Simulation summary

| compound | case | functional | remark | result |
|---|---|---|---|---|
| bare Mo(110) surface | reaction InMe3 → InMe2* + Me* (InMe3 = trimethylindium) at a full inhibitor layer of butanethiol (bound by BuSH → C4H9S* + ½ H2; 5.9 per nm²), 1.54 nm² cell | r²SCAN+rVV10 | not checked against measurements; from a constrained structure, not a true saddle; the inhibitors move aside, over an unknown barrier; the top may be a constrained point on the way into the layer | transition-state energy (relative to the separated reactants) 1.96 eV |
| bare NiAl(110) | reaction [C4H9S]* + MoO2Cl2 → Cl* + [C4H9S]MoO2Cl at a full inhibitor layer of butanethiol (bound by BuSH → C4H9S* + ½ H2; 6.5 per nm²), less one molecule per cell,, 0.92 nm² cell | rev-vdW-DF2//r²SCAN+rVV10 | not checked against measurements; from a constrained structure, not a true saddle; the products lie above the transition state; the reference layer relaxed to a lower form; the top may be a constrained point on the way into the layer | transition-state energy (relative to the separated reactants) -0.43 eV |
| a-SiO2 with a surface OH coverage of 4.1 per nm² | reaction O-H* + Mn(EtCp)2 → O-Mn(EtCp)* + EtCpH (Mn(EtCp)2 = bis(ethylcyclopentadienyl)manganese), 1.45 nm² cell | r²SCAN+rVV10 | this method missed its lab check on barriers; one patch of a glass that a learned potential made; the gas's spin state is unsure; the slab has a lower form | transition-state energy (relative to the separated reactants) -0.83 eV |
| amorphous Al2O3 with 7.2 OH per nm² | reaction Mo(CO)6 → Mo(CO)5* + CO at a full inhibitor layer of octylphosphonic acid (bound by OctPO3H2 → OctPO3H2*; 4.5 per nm²), 1.11 nm² cell | rev-vdW-DF2//r²SCAN+rVV10 | not checked against measurements; a structure isn't fully relaxed; from a constrained structure, not a true saddle; one patch of a glass that a learned potential made; the reference layer relaxed to a lower form; the slab has a lower form | transition-state energy (relative to the separated reactants) 6.53 eV; activation barrier (from the adsorbed state) 6.97 eV |
| bare W(110) surface | reaction AlCl3 → AlCl2* + Cl* at a full inhibitor layer of aniline (bound by aniline → C6H6N* + ½ H2; 2.7 per nm²), less one molecule per cell,, 1.48 nm² cell | r²SCAN+rVV10 | not checked against measurements | transition-state energy (relative to the separated reactants) -3.22 eV; activation barrier (from the adsorbed state) 0.11 eV; reaction energy (from the separated reactants to the adsorbed products) -3.37 eV |
| bare Ru(0001) | reaction [C6H5S]* + HfCp(NMe2)3 → NMe2* + [C6H5S]Hf(C5H5)(NMe2)2* (HfCp(NMe2)3 = (cyclopentadienyl)tris(dimethylamido)hafnium) at a full inhibitor layer of benzenethiol (bound by PhSH → C6H5S* + ½ H2; 1.9 per nm²), 1.57 nm² cell | r²SCAN+rVV10 | not checked against measurements; an unconfirmed saddle | transition-state energy (relative to the separated reactants) 1.19 eV; activation barrier (from the adsorbed state) 2.11 eV |
| amorphous MoO3, OH coverage 4.1 nm⁻² (native MoOx model) | reaction Ru(EtCp)2 → C14H17Ru* + H* (by C-H scission, and then H2O leaves to the gas; Ru(EtCp)2 = bis(ethylcyclopentadienyl)ruthenium) at a full inhibitor layer of 3-hexyne (bound by hexyne + H* → C6H11*; 2.7 per nm²), less one molecule per cell,, 1.46 nm² cell | r²SCAN+rVV10 | not checked against measurements; from a constrained structure, not a true saddle; one patch of a glass that a learned potential made | transition-state energy (relative to the separated reactants) 0.44 eV; activation barrier (from the adsorbed state) 1.24 eV; shift of the transition-state energy by the inhibitor (inhibited less uninhibited surface, each at its best site) 0.38 eV |
| amorphous Si3N4 with 4.3 NH2 and 4.3 NH per nm², carrying the product of Ru(PhEt)(Et-chd) → Ru(PhEt)* + Et-chd | reaction Ru(PhEt)* + H2 → RuH(PhEt·H)*, 1.16 nm² cell | rev-vdW-DF2//r²SCAN+rVV10 | not checked against measurements; a lower path may exist; a spin crossing wasn't calculated; its edge-sharing tetrahedra may be unusually reactive; its electronic state is in doubt; one patch of a glass that a learned potential made; the precursor's own reaction is doubtful; the reference surface relaxed to a lower form; the slab has a lower form; the surface rearranged as it relaxed | transition-state energy (relative to the separated reactants) 0.43 eV; largest barrier from a minimum on the path itself 1.71 eV |
| hydroxylated monoclinic HfO2(-111), with 2.3 terminal OH and 2.3 bridging OH per nm² | reaction MoO2Cl2 → MoO2Cl* + Cl* at a full inhibitor layer of (dimethylamino)trimethylsilane (bound by SiMe3(NMe2) + H* → SiC3H9* + C2H7N; 3.1 per nm²), 1.31 nm² cell | HSE06-D3(BJ)//r²SCAN+rVV10 | not checked against measurements; the top may be a constrained point on the way into the layer; the top of the way in, as none of the reaction's own was located | transition-state energy (relative to the separated reactants) 0.20 eV |
| wurtzite CoO(0001) with 5.7 bridging OH per nm² (a model of cobalt's native oxide) | reaction MoO2Br2 → MoO2Br* + Br* (with one of the surface's O pulled off it and onto the Mo in the product's settled form), 1.40 nm² cell | HSE06-D3(BJ)//r²SCAN+rVV10 | r2SCAN+rVV10 missed its lab check on barriers; a lower path may exist; an unconfirmed saddle | transition-state energy (relative to the separated reactants) -2.16 eV |
| bare Ir(111) | reaction HfCp(NMe2)3 → C11H22HfN3* + H* (by C-H scission; HfCp(NMe2)3 = (cyclopentadienyl)tris(dimethylamido)hafnium), 1.02 nm² cell | RPBE//r²SCAN+rVV10 | r2SCAN+rVV10 missed its lab check on barriers; crowded by its periodic images | transition-state energy (relative to the separated reactants) 1.25 eV |
| (2×1)-reconstructed Si(100) with each dimer capped by one OH and one H (OH groups all on the same side of the row) | reaction Ru(tmm)(CO)3 → Ru(tmm)(CO)2* + CO (Ru(tmm)(CO)3 = tricarbonyl(trimethylenemethane)ruthenium) at a full inhibitor layer of (dimethylamino)trimethylsilane (bound by SiMe3(NMe2) + H* → SiC3H9* + C2H7N; 3.4 per nm²), 1.18 nm² cell | r²SCAN+rVV10 | not checked against measurements; a surface atom is drawn up, over an unknown barrier; from a constrained structure, not a true saddle; its electronic state is in doubt; other bonds change too | transition-state energy (relative to the separated reactants) 5.42 eV; activation barrier (from the adsorbed state) 5.82 eV; shift of the transition-state energy by the inhibitor (inhibited less uninhibited surface, each at its best site) 4.26 eV |